1. gaseous Ir((CH3)3CNH)Cl2: r²SCAN-D4//ωB97X-D3(BJ) (remark: strong spin-orbit coupling is left out) relative energy of the triplet state (singlet taken as zero) 28.4 kJ/mol
2. gaseous Ta(SiH3)(CO)4: r²SCAN-D4//ωB97X-D3(BJ) relative energy of the triplet state (singlet taken as zero) 52.0 kJ/mol
3. gaseous Rh(CH3CH2O)Cl2: PW6B95-D3(BJ)//ωB97X-D3(BJ) relative energy of the triplet state (singlet taken as zero) 6.3 kJ/mol